[r2SCAN ΔSCF on r2SCAN+rVV10 geometries] clean (0001)-oriented α-Al2O3 surface, F atom (bonded to S; F-S 1.54 Å) of intact adsorbed SF4, surface coverage 0.73 nm⁻² (remark: not checked against measurements; partly dissociated, with a bond stretched by over 18%; at best metastable, as a reacted form is lower; less sure, as electrons probably drifted into a level that the hole pulls down): shift in fluorine 1s binding energy from that of fluorine bonded to sulfur at a distance of 1.56 Å in SF4 vapour = -1.22 eV, final-state (screening) part of the F 1s shift (relative to F bonded to S in gaseous SF4, 1.56 Å from its heavy neighbour) = -1.68 eV
[PBEsol ΔSCF on r2SCAN+rVV10 geometries] β-Si3N4(0001) slab terminated by 6.0 NH2 and 6.0 NH per square nanometer of surface, F atom (no bond to the surface; accepting 3 H bonds from N) of reacted ClF3 (split into ClF2 (with no bond to the surface) and F (on N)), surface coverage 0.67 nm⁻² (remark: not checked against measurements; other products may be lower): EB(F 1s) minus mean EB of the 3 F bonded to Cl in gaseous ClF3 = -5.50 eV
[r2SCAN ΔSCF on r2SCAN+rVV10 geometries] clean β-Ga2O3(010) slab, F atom (in F5W; bonded to W, and to Ga of the surface; F-W 2.06 Å, F-surface Ga 1.90 Å) of reacted WF6 (split into F5W (on Ga and O) and F (on Ga)), surface coverage 0.73 nm⁻² (remark: not checked against measurements; the surface is metastable, as it has a lower form; other products may be lower): ΔBE(F 1s) vs. F bonded to W in WF6(g) = -2.05 eV, initial-state contribution to the F 1s core-level shift relative to F bonded to W in gas-phase WF6 = -0.89 eV, final-state effect on the F 1s core-electron binding energy shift from F bonded to W in gaseous WF6 = -1.16 eV
[RPBE ΔSCF on r2SCAN+rVV10 geometries] adsorbate-free Co (0001) facet, F atom (in F4W; bonded to W; one of 2 alike) of the adsorbed product of the step WF5* → WF4* + F* (earlier: WF6 dissociates at its bond to F), surface coverage 1.19 nm⁻² (remark: not checked against measurements; the product may have lower forms): ΔBE(F 1s) vs. F bonded to W in WF6(g) (adsorbate-free surface work function Φ added) = -3.74 eV
[r2SCAN ΔSCF on r2SCAN+rVV10 geometries] hydroxylated m-HfO2(001) slab with 7.6 bridge-bonded OH per nm² of surface, F atom (bonded to Xe, and to Hf of the surface) of intact adsorbed XeF2, surface coverage 0.95 nm⁻² (remark: not checked against measurements; at best metastable, as a reacted form is lower; less sure, as electrons probably drifted into a level that the hole pulls down): ΔBE(F 1s) vs. F bonded to Xe in XeF2(g) = -0.69 eV, final-state effect on the F 1s core-electron binding energy shift from F bonded to Xe in gaseous XeF2 = -1.65 eV
[HSE06 ΔSCF on r2SCAN geometries] 4H-silicon carbide, F interstitial complexed with Si-site Ti, 4H polytype, charge -1, on the Si site with 4 C at 1.89 to 1.90 Å, atom: F with 2 Si at 1.88 Å, 1 Ti at 1.92 Å and 6 C at 2.26 to 2.34 Å, part of the defect (remark: such values missed their lab check, which had only other elements): F 1s BE shift referenced to the fluorine-on-carbon defect with charge +1 = -2.75 eV
[RPBE ΔSCF on r2SCAN+rVV10 geometries] NH-terminated TiN(111) (1 ML of NH on the sites of the next N layer), F atom (in F3Ti; bonded to Ti; one of 3 alike) of the adsorbed product of the step N-H* + TiF4 → N-TiF3* + HF, surface coverage 1.08 nm⁻² (remark: not checked against measurements; an idealized termination; the product may have lower forms): ΔBE(F 1s) vs. F bonded to Ti in TiF4(g) (adsorbate-free surface work function Φ added) = -5.02 eV
[r2SCAN ΔSCF on r2SCAN+rVV10 geometries] bare (10-10) facet of hexagonal wurtzite ZnO, F atom (in F5W; bonded to W; F-W 1.83 Å; one of 3 alike) of the adsorbed product of the step WF6 → WF5* + F*, surface coverage 0.75 nm⁻² (remark: not checked against measurements; the product may have lower forms; less sure, as electrons probably drifted into a level that the hole pulls down): ΔBE(F 1s) vs. F bonded to W in WF6(g) = -2.40 eV, final-state effect on the F 1s core-electron binding energy shift from F bonded to W in gaseous WF6 = -1.69 eV